The band of the Si-O stretch of OH bonded to Si (2 modes per cell) at the reacting site after the step Hf-O-H* + SiH(NMe2)3 → Hf-O-SiH(NMe2)2* + HNMe2 (earlier: HfCl4 binds at O-H and loses Cl as HCl, then H2O replaces the grafted group's Cl with OH, releasing HCl (three times)) on Q³ α-cristobalite SiO$_{2}$(101) surface (4.9 SiOH nm⁻²) (lateral cell size 1.6 nm²) was studied in DFT-PBEsol (remark: the product may have lower forms), where its mean bond distance of the stretching bonds equals 1.622 Å.
Within rev-vdW-DF2, the band of the Al-C stretch of CH3 bonded to Al (mixed with the skeletal bend at Al bonded to two C and two O; rock of CH3 bonded to Al; one mode per cell) at the reacting site after the step O-H* + AlMe3 → O-AlMe2* + CH4 on hydroxylated monoclinic HfO$_{2}$($\bar{1}$11) with terminal and bridging OH densities of 2.3 and 2.3 nm⁻² respectively (lateral cell size 1.3 nm²) (remark: the product may have lower forms) is found to have a mean bond distance of the stretching bonds of 1.963 Å.
The band of the antisymmetric Si-N stretch of NH2 bonded to two Si (one mode per cell) at the reacting site after the step N-H* + MoCl5 → N-MoCl4* + HCl on β-Si3N4(0001) with 6.0 NH2 and 6.0 NH per nm² (1.5 nm² cell) was studied in r²SCAN+rVV10 (remark: other bonds also changed, which the equation doesn't show; the product may have lower forms), where its mean bond distance of the stretching bonds equals 1.835 Å and its Cartesian interatomic force constant along the bond equals 9.1 eV/Å².
Within r²SCAN+rVV10, the band of the antisymmetric Ga-N stretch of N bonded to three Ga and Mo (the highest in wavenumber of 3 such; one mode per cell) at the reacting site after the step MoO2Cl2 → MoO2Cl* + Cl* on uncovered GaN(10$\bar{1}$0) (lateral cell size 1.0 nm²) (remark: the product may have lower forms) is found to have a mean bond distance of the stretching bonds of 1.990 Å and a Cartesian interatomic force constant along the bond of 6.2 eV/Å².
Within DFT-PBEsol, the band of the antisymmetric Ge-H stretch of GeH2 bonded to two Ge (mixed with the Ge-H stretch of GeH2 bonded to Ge; one mode per cell) at the reacting site after the step Ge2H6(g) → Ge2H5* + H* (at the two atoms of one dimer (bare Ge and bare Ge)) on Si(001)-2×1 surface without adsorbates (lateral cell size 2.4 nm²) (remark: the product may have lower forms) is found to have a mean bond distance of the stretching bonds of 1.538 Å.
The band of the Ga-O stretch of O bonded to Al and Ga (mixed with the Al-O stretch of O bonded to Al and Ga; one mode per cell) at the reacting site after the step AlMe2* → AlMe* + Me* (earlier: AlMe3 monomer dissociates at its bond to Me) on bare amorphous InGaZnO4 (1.2 nm² cell) was studied in rev-vdW-DF2 (remark: one small patch, and a learned potential made the glass; the product may have lower forms), where its mean bond distance of the stretching bonds equals 1.801 Å.
The band of the antisymmetric C-H stretch of CH2 bonded to C and Ru (2 modes per cell) at the reacting site after the step Ru(dmbd)(CO)3 → Ru(dmbd)(CO)2* + CO* (dmbd = 2,3-dimethylbutadiene) on bare Mo(110) surface (lateral cell size 1.1 nm²) was studied in DFT-PBEsol (remark: the product may have lower forms), where its mean bond distance of the stretching bonds equals 1.096 Å.
The band of the C-H stretch of CH bonded to two C (one mode per cell) at the reacting site after the step RuCp2 → Ru(C5H5)* + C5H5* on bare Cu(111) (0.9 nm² cell) was studied in rev-vdW-DF2 (remark: the product may have lower forms), where its mean bond distance of the stretching bonds equals 1.094 Å.
Within rev-vdW-DF2, the band of the Si-Si stretch of SiH2 bonded to C and Si (mixed with the motion of the slab's own bonds; one mode per cell) at the reacting site after the step SiH3CH3(g) → SiH2CH3* + H* (at the two atoms of one dimer (bare Si and bare Si)) on bare Si$_{0.25}$Ge$_{0.75}$(001)-2×1 (lateral cell size 2.5 nm²) (remark: the product may have lower forms) is found to have a mean bond distance of the stretching bonds of 2.348 Å.
The band of the antisymmetric Si-N stretch of NH bonded to two Si (mixed with the Si-N stretch of NH2 bonded to Si; 3 modes per cell) on amorphous Si$_{2}$N$_{2}$O with 1.7 NH$_{2}$/nm², 3.4 OH/nm² and 3.4 NH/nm² (lateral cell size 1.2 nm²) was studied in r²SCAN+rVV10 (remark: one small patch, and a learned potential made the glass), where its mean bond distance of the stretching bonds equals 1.716 Å, its Cartesian interatomic force constant along the bond equals 19.7 eV/Å² and its contribution of the assigned motion to the band equals 41 %.
The band of the antisymmetric C-H stretch of CH3 bonded to N (one mode per cell) at the reacting site after the step Ge-H* + Hf(NEtMe)4 → Ge-NEtMe* + HfH(NEtMe)3 on H-terminated Ge(100)-(2×1) (one H per dimer atom) (lateral cell size 1.3 nm²) was studied in r²SCAN+rVV10 (remark: the product may have lower forms), where its mean bond distance of the stretching bonds equals 1.094 Å and its Cartesian interatomic force constant along the bond equals 29.4 eV/Å².
The band of the Al-O stretch of OH bonded to Al (mixed with the motion of the slab's own bonds; bend of OH bonded to Al; the lower in wavenumber of 2 such; one mode per cell) at the reacting site before the step O-H* + HfCl4 → O-HfCl3* + HCl on amorphous Al$_{2}$O$_{3}$ with a surface OH density of 7.2 nm⁻² (lateral cell size 1.1 nm²) was studied in DFT-PBEsol (remark: one small patch, and a learned potential made the glass; other bonds also changed, which the equation doesn't show), where its mean bond distance of the stretching bonds equals 1.745 Å.
Within r²SCAN+rVV10, the band of the symmetric Ru-N stretch of N bonded to two C and two Ru (mixed with the motion of the slab's own bonds; skeletal bend at N bonded to two C and two Ru; one mode per cell) at the reacting site after the step Ti(NMe2)4 → Ti(NMe2)3* + NMe2* on Ru(0001) with 0.25 ML of O in hcp hollows, (2×2) (lateral cell size 1.0 nm²) (remark: the product may have lower forms) is found to have a mean bond distance of the stretching bonds of 2.119 Å, a Cartesian interatomic force constant along the bond of 5.8 eV/Å² and a contribution of the assigned motion to the band of 31 %.
The band of the antisymmetric Si-C stretch of CH3 bonded to Si (mixed with the rock of CH3 bonded to Si; 2 modes per cell) at the reacting site after the step O-H* + SiMe3(NMe2) → O-SiMe3* + HNMe2 on TiN(111) with a full next-N-site layer of O, one in three of them bearing H (lateral cell size 0.9 nm²) was studied in rev-vdW-DF2 (remark: an idealized termination; the product may have lower forms), where its mean bond distance of the stretching bonds equals 1.873 Å.
Within DFT-PBEsol, the band of the O-H stretch of OH bonded to Al (one mode per cell) at the reacting site after the step O-H* + HfCl4 → O-HfCl3* + HCl on saturated AlN(10$\bar{1}$0) with one Al–OH bond per topmost Al and one N–H bond per topmost N (lateral cell size 0.9 nm²) (remark: the product may have lower forms) is found to have a mean bond distance of the stretching bonds of 0.971 Å.
Within r²SCAN+rVV10, the band of the O-H stretch of OH bonded to three La (3 modes per cell) at the reacting site after the step O-H* + MoO2Cl2 → O-MoO2Cl* + HCl on hydroxyl-terminated hexagonal La$_{2}$O$_{3}$(0001) with a surface OH density of 10.0 nm⁻² (lateral cell size 1.2 nm²) (remark: one of several forms of this termination; the product may have lower forms) is found to have a mean bond distance of the stretching bonds of 0.963 Å and a Cartesian interatomic force constant along the bond of 49.6 eV/Å².
Within r²SCAN+rVV10, the band of the O-H stretch of weakly hydrogen-bonded OH bonded to Mo and Si (2 modes per cell) at the reacting site after the step O-H* + MoO2Cl2 → O-MoO2Cl* + HCl on (0001)-oriented SiC (4H polytype) with one OH bonded to each uppermost silicon atom (lateral cell size 1.0 nm²) (remark: an idealized termination; the product may have lower forms) is found to have a mean bond distance of the stretching bonds of 0.975 Å, a Cartesian interatomic force constant along the bond of 43.7 eV/Å² and a d$_{HB}$(H···O) of 2.27 Å.
Within DFT-PBEsol, the band of the O-H stretch of weakly hydrogen-bonded OH bonded to three Mg (2 modes per cell) at the reacting site after the step O-H* + Hf(NMe2)4 → O-Hf(NMe2)3* + HNMe2 on hydroxylated MgO(111), with 13.1 bridging OH per nm² (lateral cell size 0.9 nm²) (remark: the product may have lower forms) is found to have a mean bond distance of the stretching bonds of 0.966 Å.
The band of the C-H stretch of CH3 bonded to N (mixed with the antisymmetric C-H stretch of CH3 bonded to N; the higher in wavenumber of 2 such; 3 modes per cell) at the reacting site after the step Ti(NMe2)4 → Ti(NMe2)3* + NMe2* on bare Ir(111) surface (lateral cell size 1.0 nm²) was studied in r²SCAN+rVV10 (remark: the product may have lower forms), where its mean bond distance of the stretching bonds equals 1.099 Å, its Cartesian interatomic force constant along the bond equals 28.0 eV/Å² and its contribution of the assigned motion to the band equals 72 %.
The band of the Ga-O stretch of OH bonded to Ga (3 modes per cell) at the reacting site after the step O-H* + SiMe3(NMe2) → O-SiMe3* + HNMe2 on saturated GaAs(110) with one Ga–OH bond per topmost Ga and one As–H bond per topmost As (lateral cell size 1.4 nm²) was studied in rev-vdW-DF2 (remark: the product may have lower forms), where its mean bond distance of the stretching bonds equals 1.839 Å.